First-principles data

With scalar-relativistic r²SCAN, we obtain for the Cl + Ar system (two neutral atoms in free space) (lowest electronic state found, spin-unrestricted) a N↑ − N↓ at 0.15 Å separation of 3, a N↑ − N↓ at 0.2 Å separation of 3, a N↑ − N↓ at 0.25 Å separation of 3, a N↑ − N↓ at 0.3 Å separation of 3, a N↑ − N↓ at 0.35 Å separation of 1 and a N↑ − N↓ at 0.4 Å separation of 1. Calculations on Mo(acac)3-based thermal ALD of molybdenum on molybdenum (110) with H2O as the reactant gas (doses: 10 Pa for 2 s then 100 Pa for 10 s, with 5 s purges, acac: acetylacetonate) with a mean-field microkinetic model on r²SCAN+rVV10//rev-vdW-DF2 (worse than guessing on published processes) (remark: this model missed its lab check; the precursor already loosens a ligand as it lands; the model has no sink for the precursor's carbon, so any that stays limits growth; saturation is unsure, as dense layers rebuild the surface; no growth of Mo, with solid MoO2 favoured; that may be false, as this functional puts deposition too far uphill) yield a net areal density of Mo atoms added per cycle at 100 °C of 0.00 atoms/nm², a net areal density of Mo atoms added per cycle at 200 °C of 0.00 atoms/nm², a net areal density of Mo atoms added per cycle at 300 °C of 0.00 atoms/nm² and a net areal density of Mo atoms added per cycle at 400 °C of 0.058 atoms/nm².